r2SCAN-D4//ωB97X-D3(BJ) predicts that dissociative ionization of gaseous RuO2Br2 into RuOBr2 + O⁺ + 2 e⁻ by electron impact (remark: not checked against measurements; a ground state's spin is unsure) has a 0 K thermochemical limit for the reaction of 18.04 eV.
DFT (LDA) predicts that polar orthorhombic (Pca21) HfO2 with Al on 12.5% of the cation sites and compensating vacancies on 3.12% of the O sites, with the dopants filling adjacent cation planes in turn, normal to the polar phase's a axis (stress-free, Hf28Al4O62 cell, single domain, axis 1 the long one and 3 along the polarization as counted from fluorite) (remark: not checked against measurements) has an elastic stiffness C11 of 300 GPa, an elastic stiffness C22 of 370 GPa, an elastic stiffness C33 of 356 GPa, an elastic stiffness C23 of 112 GPa, an elastic stiffness C13 of 80 GPa and an elastic stiffness C12 of 115 GPa.
binary-encounter-Bethe (BEB) theory on Hartree-Fock orbitals with an ωB97M-V threshold gives gaseous Sn(OH) (name: hydroxotin) (remark: not checked against measurements) a k_ion (Maxwellian electrons, kBT = 2 eV) of 9.6e-16 m³/s, a k_ion (Maxwellian electrons, kBT = 3 eV) of 4.3e-15 m³/s, a k_ion (Maxwellian electrons, kBT = 5 eV) of 1.7e-14 m³/s and a k_ion (Maxwellian electrons, kBT = 10 eV) of 6.1e-14 m³/s.
r2SCAN with a full core hole gives an O atom (neighbours Ga at 1.85 Å (which has 4 O), Ga at 1.97 Å (5 O), In at 2.10 Å (5 O)) in amorphous In-Ga-Zn-O (In:Ga:Zn = 1:2:1) (defect-free, quenched sample 2, 1 eV broadening, energy scale calibrated to ZnO's measured peak) (remark: such values missed their lab check; a learned potential made the glass) an oxygen K-edge XAS onset (0.25 Mb cross-section threshold) of 532.50 eV, an O K-edge XAS centroid (528–548 eV) of 538.42 eV, an O K-edge NEXAFS peak position (1st of 2) of 533.8 eV and an O K-edge photoabsorption peak location (no. 2 of 2) of 536.5 eV.
LAK on r2SCAN geometries predicts that a hydroxyl's O at an O vacancy holding two H (charge +2) in amorphous InGaZnO4 quenched at 270 K/ps (remark: such values missed their lab check; a learned potential made the glass; some sites include a lasting rearrangement of the glass) has a site-averaged magnitude of C_Q for ¹⁷O (8 sites) of 5.60 MHz, a lower end of the range of ¹⁷O C_Q magnitudes across 8 sites of 4.47 MHz, a ¹⁷O NMR quadrupolar coupling magnitude abs(C_Q), highest of 8 sites of 6.37 MHz and a ¹⁷O C_Q magnitude std. dev. (1σ, 8 sites) of 0.66 MHz.
DFT-PBEsol predicts that Ga migration by the vacancy mechanism in Cu (space group Fm-3m) (path: the lowest for long-range travel, on Cu's site, paired with a vacancy of Cu) (remark: a rival form or path lies close; this method missed its lab check) has a diffusion barrier at -1.5% volume change under isotropic (hydrostatic) strain of 0.863 eV, a diffusion barrier at +1.5% volume change under isotropic (hydrostatic) strain of 0.813 eV, an activation energy for migration in the most favorable orientation, (111) biaxial strain of -2% of 0.872 eV, an activation energy for migration in the most favorable orientation, (111) biaxial strain of +2% of 0.774 eV, a lowest migration barrier over all orientations with uniaxial stress along [100] giving -1% strain of 0.811 eV and a lowest migration barrier over all orientations with uniaxial stress along [100] giving +1% strain of 0.781 eV.
LAK on r2SCAN geometries gives an In atom (bonded to 6 O; 3.14 Å from the defect) at interstitial H (charge -1; as a hydroxyl; nearest metals Ga at 2.5 Å, In at 2.7 Å, Ga at 2.8 Å, In at 3.1 Å and Ga at 3.3 Å) in amorphous indium gallium oxide with an atomic In:Ga ratio of 1:1 (remark: such values missed their lab check, which had only other elements; a learned potential made the glass; it may ionize in a larger cell; metals trap two of the electrons, and in HSE06 such forms are almost never as stable as charge +1; includes a lasting rearrangement of the glass) a nuclear quadrupole interaction constant C_Q(¹¹⁵In) of 242 MHz.
LDA on r2SCAN+rVV10 geometries gives a free-standing (11-20) film of 10 cation layers cut from wurtzite (P63mc) ZnO (with 1 NH3 taken up on each face per 29 Å² cell) (remark: not checked against measurements) an E_surf (mean of both faces, relative to the crystal and free NH3 at 0 K) of 0.2 J/m2, a formation energy from bulk wurtzite (P63mc) and free NH3 molecules at 0 K of 43.0 meV per cation and an E_ads per NH3 on the clean slab (negative if exothermic) of -1.784 eV.